Q: What does r2SCAN+rVV10 give for Ca2CuAg (Amm2)?
A: The G is 19 GPa and the elastic modulus (E) is 48 GPa.

Task: estimate the r2SCAN meta-GGA result for Li2AgIn (F-43m).
Answer: G 21 GPa and elastic modulus (E) 56 GPa

Q: What does r2SCAN meta-GGA give for Ti2Nb3Mo4 (P-3m1)?
A: The G is 44 GPa and the elastic modulus (E) is 124 GPa.

Task: estimate the r2SCAN+rVV10 result for Sc2Se2S (C2/m).
Answer: G 40 GPa and elastic modulus (E) 98 GPa

Q: What does r2SCAN meta-GGA give for Gd3BiO3 (C2/m)?
A: The G is 44 GPa and the elastic modulus (E) is 114 GPa.

Q: What does r2SCAN meta-GGA give for scheelite-type HoVO4?
A: The G is 67 GPa and the elastic modulus (E) is 178 GPa.

Q: What does r2SCAN meta-GGA give for tetragonal Y2Ge2O7?
A: The G is 61 GPa and the elastic modulus (E) is 161 GPa.

Q: What does r2SCAN+rVV10 give for Ag2BeSnS4 (I-42m)?
A: The G is 21 GPa and the elastic modulus (E) is 57 GPa.

Task: estimate the r2SCAN+rVV10 result for Sr2ZnS3 (Pnma).
Answer: G 33 GPa and elastic modulus (E) 83 GPa

Q: What does r2SCAN+U give for ZrV2O6 (Cm)?
A: The G is 75 GPa and the elastic modulus (E) is 196 GPa.

Task: estimate the r2SCAN meta-GGA result for Ba3Nb2O8 (R-3).
Answer: G 28 GPa and elastic modulus (E) 75 GPa

Task: estimate the r2SCAN meta-GGA result for ScOsB2 (Pnma).
Answer: G 140 GPa and elastic modulus (E) 351 GPa